OH-terminated amorphous HfO$_2$ (6.7 OH nm⁻²), reaction [C2H3O2]* + HfCp(OMe)3 → OMe* + [C2H3O2]Hf(C5H5)(OMe)2* (HfCp(OMe)3 = (cyclopentadienyl)trimethoxohafnium) at a full inhibitor layer of acetic acid (bound by AcOH + OH* → C2H3O2* + H2O; 6.7 per nm²), less one molecule per cell,, 1.19 nm² supercell; HSE06-D3(BJ)//r2SCAN+rVV10 (remark: not checked against measurements; a higher saddle may lie on the way; an unconfirmed saddle; one patch of a glass that a learned potential made); ΔE‡ relative to the separated reactants: 0.48 eV; surface reaction barrier starting from the adsorbed state: 1.31 eV